DFT results

SCAN+rVV10 gives Pb2TiNbO6 (P4/mmm, #123) ((001) biaxial strain, ε∥ = +2%, ε⊥ = 0) a computed band gap of 0.00 eV.
PBEsol gives CoPS (Pmn21, #31) (remark: doubtful: the gap is so narrow that the bands may be crossed or inverted) a computed band gap of 0.10 eV. Measurements on CoPS (pyrite-type derivative, tetragonal) find a band gap of 0.4 eV (298 K).
TPSS predicts that MgHgS2 (I-42d, #122) has a computed band gap of 1.40 eV.
HSE06 gives LuIr4Au (F-43m) a computed band gap of 0.00 eV.
PBEsol predicts that Tl2CdZnF6 (P4/mmm, #123) ((001) biaxial strain, ε = -1.2%) has a computed band gap of 3.41 eV.
r2SCAN gives Co2TiSi2 (I4/mmm) (on the lattice of Co2HfSi2) a computed band gap of 0.00 eV.
HSE06 predicts that TiMoRu3Co3 (P4mm, #99) has a computed band gap of 0.00 eV.
LDA predicts that Hg2MnZnS2Se2 (P1, #1) ((001) biaxial strain, ε = +3%) has a computed band gap of 0.17 eV.
DSH gives Ba2AlTaO6 (Fm-3m, #225) a computed band gap of 6.41 eV.
HSE06 gives SrCaMgS3 (C2/c, #15) a computed band gap of 3.58 eV.
HSE06 gives SnO2 (Fddd, #70) a computed band gap of 3.34 eV. In the lab, SnO2 (phase not stated) shows a band gap of 3.5 eV (before swift heavy ion irradiation).
HSE06 gives Cu5Ag3 (Amm2, #38) a computed band gap of 0.00 eV.
CAM-B3LYP predicts that B3 BeTe (-0.75% [110] uniaxial strain) has a computed band gap of 5.43 eV. In the lab, unstrained BeTe (F-43m) shows a band gap of 2.8 eV (indirect).
PBEsol gives Ge5Si (P21, #4) a computed band gap of 0.51 eV.
HSE06 gives InTlSe2 (R3m) a computed band gap of 0.00 eV. When InTlSe2 (I4/mcm) is measured, the band gap is 1.2 eV (indirect).
PBE0 gives Ca2BN2Br (R-3m, #166) a computed band gap of 4.84 eV.